Computed values

Compound  System  Functional  Remark  Atoms-in-molecules (AIM) charge on Hf with the core vacancy present and its charge counted [e]
F-terminated m-HfO2(-111) (18.3 F nm⁻²)  surface Hf atom (bonded to 3 O, 4 F and H; 2.2 Å below the adsorbate-free surface's top heavy atom) beside intact adsorbed SiH3(NiPr2), coverage 0.76 per nm²  r2SCAN on r2SCAN+rVV10 geometries  the surface is metastable, as it has a lower form; a bond of the surface opens; less sure, as electrons probably drifted into a level that the hole pulls down  2.72